## AsBiK6 (P-6m2, hexagonal), +1% (10-10) biaxial strain
DFT-r2SCAN results
calculated band gap: 0.39 eV